Within LAK with a full core hole on r²SCAN geometries, an O atom (neighbours Ga at 1.88 Å (which has 4 O), In at 2.05 Å (4 O), In at 2.13 Å (5 O)) in amorphous In-Ga mixed oxide with a molar In-to-Ga ratio of 1:1 (pristine, quenched model 7, 1 eV broadening, energies calibrated against the measured ZnO peak) (remark: such values missed their lab check; a learned potential made the glass) is found to have an onset energy of the oxygen K-edge NEXAFS spectrum at the 0.25 Mb level of 531.81 eV, a centroid energy of the O K-edge absorption spectrum between 528 and 548 eV of 538.26 eV, a photon energy of the 1st of 2 absorption maxima at the oxygen K edge of 533.5 eV and a hν at the 2nd of 2 O K-edge absorption maxima of 538.3 eV.
Within LAK with a full core hole on r²SCAN geometries, an O atom (of a hydroxyl; neighbours Ga at 1.93 Å (which has 4 O), Ga at 2.03 Å (5 O), In at 2.46 Å (6 O); H at 0.997 Å; 1.0 Å from the defect) at interstitial H (charge +1; as a hydroxyl; nearest metals Ga at 2.5 Å, In at 2.6 Å, Ga at 2.6 Å, Ga at 2.7 Å and In at 2.8 Å) in amorphous In-Ga mixed oxide with a molar In-to-Ga ratio of 1:5 (convolved with a 1 eV broadening function, energies calibrated on the observed peak of ZnO) (remark: such values missed their lab check; a learned potential made the glass) is found to have an onset energy of the oxygen K-edge NEXAFS spectrum at the 0.25 Mb level of 534.21 eV, a centroid energy of the O K-edge absorption spectrum between 528 and 548 eV of 539.66 eV, a photon energy of the 1st of 2 absorption maxima at the oxygen K edge of 535.9 eV and a hν at the 2nd of 2 O K-edge absorption maxima of 538.2 eV.
An O atom (neighbours Zn at 1.90 Å (which has 4 O), Zn at 1.91 Å (4 O), Zn at 1.92 Å (4 O); 2.16 Å from the defect) at an O vacancy (charge 0; the missing O was bonded to 2 In and 2 Zn; nearest metals Zn at 2.1 Å, Zn at 2.2 Å, In at 2.3 Å, In at 2.6 Å and Zn at 3.3 Å) in amorphous In-Zn mixed oxide with a molar In-to-Zn ratio of 1:2 (convolved with a 1 eV broadening function, energies calibrated on the observed peak of ZnO) was studied in r²SCAN with half a core hole (remark: such values missed their lab check; a learned potential made the glass), where its onset energy of the oxygen K-edge NEXAFS spectrum at the 0.25 Mb level equals 531.02 eV, its centroid energy of the O K-edge absorption spectrum between 528 and 548 eV equals 538.76 eV, its photon energy of the 1st of 2 absorption maxima at the oxygen K edge equals 535.9 eV and its hν at the 2nd of 2 O K-edge absorption maxima equals 542.1 eV.
An O atom (neighbours Ga at 1.83 Å (which has 4 O), Zn at 1.94 Å (4 O), In at 2.35 Å (6 O), In at 2.50 Å (6 O); 2.53 Å from the defect) at an O vacancy (charge +2; the missing O was bonded to 2 In and 1 Ga; nearest metals Ga at 2.3 Å, In at 2.5 Å, In at 2.6 Å, Zn at 2.9 Å and In at 3.1 Å) in amorphous In-Ga-Zn oxide (In:Ga:Zn = 3:2:1) (1 eV broadening, energy scale calibrated to ZnO's measured peak) was studied in r²SCAN with half a core hole (remark: such values missed their lab check; a learned potential made the glass), where its onset energy of the oxygen K-edge NEXAFS spectrum at the 0.25 Mb level equals 531.94 eV, its centroid energy of the O K-edge absorption spectrum between 528 and 548 eV equals 538.59 eV, its photon energy of the 1st of 3 absorption maxima at the oxygen K edge equals 534.0 eV, its hν at the 2nd of 3 O K-edge absorption maxima equals 535.3 eV and its E_peak (O K-edge absorption, peak 3 of 3) equals 546.0 eV.
An O atom (neighbours Ga at 1.82 Å (which has 4 O), Ga at 1.86 Å (4 O), Zn at 2.03 Å (4 O)) in amorphous oxide with a metal composition of In:Ga:Zn = 1:1:2 (pristine, quenched model 5, 1 eV broadening, energies calibrated against the measured ZnO peak) was studied in r²SCAN with a full core hole (remark: such values missed their lab check; a learned potential made the glass), where its onset energy of the oxygen K-edge NEXAFS spectrum at the 0.25 Mb level equals 532.79 eV, its centroid energy of the O K-edge absorption spectrum between 528 and 548 eV equals 538.54 eV, its photon energy of the 1st of 2 absorption maxima at the oxygen K edge equals 535.6 eV and its hν at the 2nd of 2 O K-edge absorption maxima equals 546.5 eV.
An O atom (neighbours Zn at 1.92 Å (which has 4 O), Ga at 1.92 Å (4 O), Ga at 1.97 Å (5 O), In at 2.28 Å (6 O)) in amorphous oxide with a metal composition of In:Ga:Zn = 2:3:1 (pristine, quenched model 6, 1 eV broadening, energies calibrated against the measured ZnO peak) was studied in r²SCAN with a full core hole (remark: such values missed their lab check; a learned potential made the glass), where its onset energy of the oxygen K-edge NEXAFS spectrum at the 0.25 Mb level equals 533.07 eV, its centroid energy of the O K-edge absorption spectrum between 528 and 548 eV equals 538.77 eV, its photon energy of the 1st of 2 absorption maxima at the oxygen K edge equals 534.9 eV and its hν at the 2nd of 2 O K-edge absorption maxima equals 539.7 eV.
An O atom (neighbours Ga at 1.97 Å (which has 4 O), In at 2.17 Å (5 O), In at 2.22 Å (6 O), In at 2.24 Å (5 O); 2.65 Å from the defect) at an O vacancy (charge 0; the missing O was bonded to 4 In; nearest metals In at 1.8 Å, In at 1.9 Å, In at 2.4 Å, In at 2.5 Å and Ga at 3.5 Å) in amorphous In-Ga mixed oxide with a molar In-to-Ga ratio of 2:1 (convolved with a 1 eV broadening function, energies calibrated on the observed peak of ZnO) was studied in LAK with a full core hole on r²SCAN geometries (remark: such values missed their lab check; a learned potential made the glass), where its onset energy of the oxygen K-edge NEXAFS spectrum at the 0.25 Mb level equals 532.04 eV, its centroid energy of the O K-edge absorption spectrum between 528 and 548 eV equals 538.33 eV, its photon energy of the 1st of 3 absorption maxima at the oxygen K edge equals 533.4 eV, its hν at the 2nd of 3 O K-edge absorption maxima equals 536.2 eV and its E_peak (O K-edge absorption, peak 3 of 3) equals 538.9 eV.
An O atom (neighbours In at 2.07 Å (which has 5 O), In at 2.08 Å (5 O), In at 2.08 Å (6 O)) in amorphous In-Zn mixed oxide with a molar In-to-Zn ratio of 5:1 (pristine, quenched model 6, 1 eV broadening, energies calibrated against the measured ZnO peak) was studied in r²SCAN with a full core hole (remark: such values missed their lab check; a learned potential made the glass), where its onset energy of the oxygen K-edge NEXAFS spectrum at the 0.25 Mb level equals 531.35 eV, its centroid energy of the O K-edge absorption spectrum between 528 and 548 eV equals 538.61 eV, its photon energy of the 1st of 3 absorption maxima at the oxygen K edge equals 533.1 eV, its hν at the 2nd of 3 O K-edge absorption maxima equals 539.9 eV and its E_peak (O K-edge absorption, peak 3 of 3) equals 547.1 eV.
An O atom (neighbours Ga at 1.86 Å (which has 4 O), Ga at 1.86 Å (4 O), Ga at 1.88 Å (4 O)) in reduced-density amorphous InGaZnO4 (ρ = 5.24 g cm⁻³) (pristine, quenched model 7, 1 eV broadening, energies calibrated against the measured ZnO peak) was studied in r²SCAN with half a core hole (remark: such values missed their lab check; a learned potential made the glass), where its onset energy of the oxygen K-edge NEXAFS spectrum at the 0.25 Mb level equals 533.13 eV, its centroid energy of the O K-edge absorption spectrum between 528 and 548 eV equals 539.59 eV and its energy of the absorption maximum in the single-peaked O K-edge spectrum equals 537.9 eV.
An O atom (neighbours Ga at 1.84 Å (which has 5 O), Ga at 1.88 Å (4 O), Zn at 1.96 Å (4 O)) in amorphous Ga-Zn mixed oxide with a molar Ga-to-Zn ratio of 2:1 (pristine, quenched model 7, 1 eV broadening, energies calibrated against the measured ZnO peak) was studied in r²SCAN with a full core hole (remark: such values missed their lab check; a learned potential made the glass), where its onset energy of the oxygen K-edge NEXAFS spectrum at the 0.25 Mb level equals 532.71 eV, its centroid energy of the O K-edge absorption spectrum between 528 and 548 eV equals 538.79 eV, its photon energy of the 1st of 4 absorption maxima at the oxygen K edge equals 534.7 eV, its hν at the 2nd of 4 O K-edge absorption maxima equals 538.2 eV, its E_peak (O K-edge absorption, peak 3 of 4) equals 540.9 eV and its O K-edge NEXAFS peak position (4th of 4) equals 546.4 eV.
Within LAK with a full core hole on r²SCAN geometries, an O atom (neighbours In at 2.03 Å (which has 4 O), Zn at 2.07 Å (5 O), In at 2.08 Å (5 O); 2.81 Å from the defect) at an O vacancy (charge 0; the missing O was bonded to 4 In; nearest metals In at 2.0 Å, In at 2.1 Å, In at 2.5 Å, In at 2.7 Å and Ga at 3.4 Å) in amorphous In-Ga-Zn oxide (In:Ga:Zn = 4:1:1) (1 eV broadening, energy scale calibrated to ZnO's measured peak) (remark: such values missed their lab check; a learned potential made the glass) is found to have an onset energy of the oxygen K-edge NEXAFS spectrum at the 0.25 Mb level of 530.66 eV, a centroid energy of the O K-edge absorption spectrum between 528 and 548 eV of 538.28 eV, a photon energy of the 1st of 3 absorption maxima at the oxygen K edge of 533.7 eV, a hν at the 2nd of 3 O K-edge absorption maxima of 542.3 eV and an E_peak (O K-edge absorption, peak 3 of 3) of 547.4 eV.
Within LAK with a full core hole on r²SCAN geometries, an O atom (of a hydroxyl; neighbours Zn at 1.96 Å (which has 4 O), Zn at 1.96 Å (4 O), Zn at 2.19 Å (5 O); H at 0.978 Å; 0.98 Å from the defect) at interstitial H (charge +1; as a hydroxyl; nearest metals Zn at 2.4 Å, Zn at 2.5 Å, Zn at 2.5 Å, In at 2.6 Å and In at 3.0 Å) in amorphous oxide with a metal composition of In:Ga:Zn = 2:1:2 (convolved with a 1 eV broadening function, energies calibrated on the observed peak of ZnO) (remark: such values missed their lab check; a learned potential made the glass; includes a lasting rearrangement of the glass) is found to have an onset energy of the oxygen K-edge NEXAFS spectrum at the 0.25 Mb level of 533.77 eV, a centroid energy of the O K-edge absorption spectrum between 528 and 548 eV of 539.52 eV, a photon energy of the 1st of 3 absorption maxima at the oxygen K edge of 536.4 eV, a hν at the 2nd of 3 O K-edge absorption maxima of 537.9 eV and an E_peak (O K-edge absorption, peak 3 of 3) of 545.4 eV.
An O atom (neighbours In at 2.05 Å (which has 5 O), In at 2.07 Å (6 O), In at 2.12 Å (5 O)) in amorphous oxide with a metal composition of In:Ga:Zn = 10:1:1 (pristine, quenched model 5, 1 eV broadening, energies calibrated against the measured ZnO peak) was studied in LAK with a full core hole on r²SCAN geometries (remark: such values missed their lab check; a learned potential made the glass), where its onset energy of the oxygen K-edge NEXAFS spectrum at the 0.25 Mb level equals 531.66 eV, its centroid energy of the O K-edge absorption spectrum between 528 and 548 eV equals 538.25 eV, its photon energy of the 1st of 2 absorption maxima at the oxygen K edge equals 533.5 eV and its hν at the 2nd of 2 O K-edge absorption maxima equals 540.0 eV.
An O atom (neighbours Ga at 1.84 Å (which has 4 O), Zn at 1.89 Å (4 O), Zn at 1.94 Å (4 O)) in amorphous Ga-Zn mixed oxide with a molar Ga-to-Zn ratio of 1:2 (pristine, quenched model 5, 1 eV broadening, energies calibrated against the measured ZnO peak) was studied in r²SCAN with half a core hole (remark: such values missed their lab check; a learned potential made the glass), where its onset energy of the oxygen K-edge NEXAFS spectrum at the 0.25 Mb level equals 532.31 eV, its centroid energy of the O K-edge absorption spectrum between 528 and 548 eV equals 538.87 eV and its energy of the absorption maximum in the single-peaked O K-edge spectrum equals 536.6 eV.
Within r²SCAN with half a core hole, an O atom (neighbours Zn at 1.96 Å (which has 4 O), Zn at 1.97 Å (4 O), Zn at 2.04 Å (4 O), Zn at 2.05 Å (4 O)) in amorphous Ga-Zn mixed oxide with a molar Ga-to-Zn ratio of 1:5 (pristine, quenched model 6, 1 eV broadening, energies calibrated against the measured ZnO peak) (remark: such values missed their lab check; a learned potential made the glass) is found to have an onset energy of the oxygen K-edge NEXAFS spectrum at the 0.25 Mb level of 531.93 eV, a centroid energy of the O K-edge absorption spectrum between 528 and 548 eV of 538.65 eV, a photon energy of the 1st of 3 absorption maxima at the oxygen K edge of 535.2 eV, a hν at the 2nd of 3 O K-edge absorption maxima of 541.4 eV and an E_peak (O K-edge absorption, peak 3 of 3) of 543.7 eV.
Within LAK with a full core hole on r²SCAN geometries, an O atom (neighbours Ga at 1.84 Å (which has 4 O), Ga at 1.86 Å (4 O), Zn at 1.95 Å (4 O)) in amorphous Ga-Zn mixed oxide with a molar Ga-to-Zn ratio of 1:1 (pristine, quenched model 6, 1 eV broadening, energies calibrated against the measured ZnO peak) (remark: such values missed their lab check; a learned potential made the glass) is found to have an onset energy of the oxygen K-edge NEXAFS spectrum at the 0.25 Mb level of 532.83 eV, a centroid energy of the O K-edge absorption spectrum between 528 and 548 eV of 538.61 eV, a photon energy of the 1st of 2 absorption maxima at the oxygen K edge of 537.1 eV and a hν at the 2nd of 2 O K-edge absorption maxima of 543.8 eV.
An O atom (of a hydroxyl; neighbours Zn at 2.01 Å (which has 4 O), In at 2.21 Å (5 O), Zn at 2.23 Å (4 O); H at 0.971 Å; 0.97 Å from the defect) at interstitial H (charge +1; as a hydroxyl; nearest metals Zn at 2.4 Å, In at 2.5 Å, Zn at 2.6 Å, Ga at 2.8 Å and Zn at 3.5 Å) in amorphous oxide with a metal composition of In:Ga:Zn = 1:3:2 (convolved with a 1 eV broadening function, energies calibrated on the observed peak of ZnO) was studied in r²SCAN with half a core hole (remark: such values missed their lab check; a learned potential made the glass), where its onset energy of the oxygen K-edge NEXAFS spectrum at the 0.25 Mb level equals 533.40 eV, its centroid energy of the O K-edge absorption spectrum between 528 and 548 eV equals 540.06 eV, its photon energy of the 1st of 3 absorption maxima at the oxygen K edge equals 536.7 eV, its hν at the 2nd of 3 O K-edge absorption maxima equals 539.6 eV and its E_peak (O K-edge absorption, peak 3 of 3) equals 542.2 eV.
Within r²SCAN with a full core hole, an O atom (of a hydroxyl; neighbours Ga at 1.86 Å (which has 5 O), In at 2.28 Å (5 O); H at 0.973 Å; 0.97 Å from the defect) at interstitial H (charge +1; as a hydroxyl; nearest metals Ga at 2.5 Å, In at 2.9 Å, In at 2.9 Å, Ga at 3.0 Å and Ga at 3.2 Å) in amorphous In-Ga mixed oxide with a molar In-to-Ga ratio of 1:2 (convolved with a 1 eV broadening function, energies calibrated on the observed peak of ZnO) (remark: such values missed their lab check; a learned potential made the glass; the structure isn't a minimum in HSE06) is found to have an onset energy of the oxygen K-edge NEXAFS spectrum at the 0.25 Mb level of 533.77 eV, a centroid energy of the O K-edge absorption spectrum between 528 and 548 eV of 539.22 eV, a photon energy of the 1st of 2 absorption maxima at the oxygen K edge of 536.7 eV and a hν at the 2nd of 2 O K-edge absorption maxima of 540.1 eV.
Within r²SCAN with half a core hole, an O atom (neighbours Ga at 1.86 Å (which has 4 O), Ga at 1.89 Å (4 O), Ga at 1.98 Å (3 O); 3.29 Å from the defect) at an O vacancy (charge 0; the missing O was bonded to 2 In, 1 Ga and 1 Zn; nearest metals In at 1.7 Å, Ga at 1.8 Å, In at 2.7 Å, Zn at 2.7 Å and Ga at 3.6 Å) in amorphous oxide with a metal composition of In:Ga:Zn = 3:1:2 (convolved with a 1 eV broadening function, energies calibrated on the observed peak of ZnO) (remark: such values missed their lab check; a learned potential made the glass) is found to have an onset energy of the oxygen K-edge NEXAFS spectrum at the 0.25 Mb level of 532.40 eV, a centroid energy of the O K-edge absorption spectrum between 528 and 548 eV of 538.84 eV, a photon energy of the 1st of 2 absorption maxima at the oxygen K edge of 535.4 eV and a hν at the 2nd of 2 O K-edge absorption maxima of 539.0 eV.
Within LAK with a full core hole on r²SCAN geometries, an O atom (neighbours Ga at 1.89 Å (which has 4 O), Ga at 1.91 Å (4 O), Ga at 2.01 Å (5 O); 1.68 Å from the defect) at an O vacancy (charge +2; the missing O was bonded to 3 Ga; nearest metals Ga at 1.6 Å, Ga at 2.0 Å, Ga at 2.1 Å, Ga at 3.6 Å and Ga at 3.6 Å) in amorphous Ga2O3 (1 eV broadening, energy scale calibrated to ZnO's measured peak) (remark: such values missed their lab check; a learned potential made the glass; includes a lasting rearrangement of the glass) is found to have an onset energy of the oxygen K-edge NEXAFS spectrum at the 0.25 Mb level of 532.46 eV, a centroid energy of the O K-edge absorption spectrum between 528 and 548 eV of 538.36 eV, a photon energy of the 1st of 2 absorption maxima at the oxygen K edge of 534.6 eV and a hν at the 2nd of 2 O K-edge absorption maxima of 540.8 eV.
Within LAK with a full core hole on r²SCAN geometries, an O atom (neighbours Zn at 1.91 Å (which has 4 O), Zn at 1.91 Å (4 O), In at 2.02 Å (5 O)) in amorphous In-Ga-Zn oxide (In:Ga:Zn = 2:1:3) (defect-free, quenched sample 5, 1 eV broadening, energy scale calibrated to ZnO's measured peak) (remark: such values missed their lab check; a learned potential made the glass) is found to have an onset energy of the oxygen K-edge NEXAFS spectrum at the 0.25 Mb level of 531.49 eV, a centroid energy of the O K-edge absorption spectrum between 528 and 548 eV of 538.28 eV, a photon energy of the 1st of 3 absorption maxima at the oxygen K edge of 533.9 eV, a hν at the 2nd of 3 O K-edge absorption maxima of 536.1 eV and an E_peak (O K-edge absorption, peak 3 of 3) of 542.2 eV.
An O atom (of a hydroxyl; neighbours Zn at 2.06 Å (which has 4 O), In at 2.20 Å (6 O), In at 2.32 Å (6 O); H at 0.983 Å; 0.98 Å from the defect) at interstitial H (charge +1; as a hydroxyl; nearest metals Zn at 2.4 Å, Ga at 2.4 Å, In at 2.6 Å, In at 2.6 Å and In at 2.7 Å) in amorphous oxide with a metal composition of In:Ga:Zn = 1:2:1 (convolved with a 1 eV broadening function, energies calibrated on the observed peak of ZnO) was studied in r²SCAN with a full core hole (remark: such values missed their lab check; a learned potential made the glass), where its onset energy of the oxygen K-edge NEXAFS spectrum at the 0.25 Mb level equals 533.86 eV, its centroid energy of the O K-edge absorption spectrum between 528 and 548 eV equals 539.04 eV, its photon energy of the 1st of 2 absorption maxima at the oxygen K edge equals 536.3 eV and its hν at the 2nd of 2 O K-edge absorption maxima equals 538.5 eV.
An O atom (neighbours Ga at 1.87 Å (which has 4 O), Zn at 1.92 Å (4 O), In at 2.21 Å (6 O)) in amorphous In-Ga-Zn oxide (In:Ga:Zn = 1:4:1) (defect-free, quenched sample 1, 1 eV broadening, energy scale calibrated to ZnO's measured peak) was studied in r²SCAN with a full core hole (remark: such values missed their lab check; a learned potential made the glass), where its onset energy of the oxygen K-edge NEXAFS spectrum at the 0.25 Mb level equals 531.90 eV, its centroid energy of the O K-edge absorption spectrum between 528 and 548 eV equals 538.40 eV, its photon energy of the 1st of 3 absorption maxima at the oxygen K edge equals 534.0 eV, its hν at the 2nd of 3 O K-edge absorption maxima equals 537.2 eV and its E_peak (O K-edge absorption, peak 3 of 3) equals 543.2 eV.
An O atom (neighbours In at 2.17 Å (which has 5 O), In at 2.18 Å (6 O), In at 2.20 Å (6 O), In at 2.26 Å (6 O)) in amorphous In-Zn oxide (In:Zn = 2:1) (defect-free, quenched sample 4, 1 eV broadening, energy scale calibrated to ZnO's measured peak) was studied in LAK with a full core hole on r²SCAN geometries (remark: such values missed their lab check; a learned potential made the glass), where its onset energy of the oxygen K-edge NEXAFS spectrum at the 0.25 Mb level equals 531.61 eV, its centroid energy of the O K-edge absorption spectrum between 528 and 548 eV equals 538.25 eV, its photon energy of the 1st of 3 absorption maxima at the oxygen K edge equals 533.7 eV, its hν at the 2nd of 3 O K-edge absorption maxima equals 538.8 eV and its E_peak (O K-edge absorption, peak 3 of 3) equals 546.6 eV.